Simulation summary

We ran SevenNet-l3i5 (machine-learned potential) on In6AsS4 (Cmcm) and found that its volume is 26.9 Å³ per atom.
When AlGa5N5As (P3m1) (at 12 GPa) is calculated with r2SCAN+rVV10, the density of states within about 0.4 eV of the Fermi level is 0.104 states/eV per atom.
When Sb3Te4 (P63/m) is calculated with r²SCAN, the formation energy is 0.06 eV per atom.
When Fe4Ge (I4/m) (parallel spin configuration) is calculated with LDA, the magnetic moment is 1.57 μB per atom.
We ran r2SCAN+rVV10 on HfTaSeTe3 (Pm) (-1% (001) biaxial strain) and found that its lattice constant a is 6.464 Å, its lattice constant b is 3.724 Å, its lattice constant c is 6.762 Å, its density is 8.378 g/cm³, its mean distance to the nearest neighbour is 2.713 Å and its shortest distance from Se to its first shell of neighbours is 2.621 Å.
When Cs4Ag2PAs (Amm2) (-0.8% (100) biaxial strain) is calculated with GGA-PBEsol, the volume is 33.9 Å³ per atom.
We ran PET-OMat-S (machine-learned potential) on Fe3Si2 (R-3m) (-2.25% biaxial strain in the (0001) plane, other dimensions held) and found that its energy relative to the unstrained cell is 20.28 meV/atom and its mean in-plane stress, positive in tension is -12.21 GPa.
When Ag2MgGeS2Se2 (Fmm2) is calculated with GGA-PBEsol, the elastic Debye temperature is 212.9 K.